Computed values

formula	space group	method	formation enthalpy [eV atom⁻¹]
CoSnF7	Pnna	r2SCAN+U+rVV10	-2.36
FeTe4	Cmcm	r2SCAN+rVV10	0.12
Au3Ga4Al2	Immm	r2SCAN	-0.29
SrGa2GeN4	Cc	r2SCAN	-0.64